{"compound": "K2MnI5", "space_group": "I4mm", "system": "(100) surface, 12.5 Å film", "method": "DFT-HSE06", "ionisation energy [eV]": 6.49}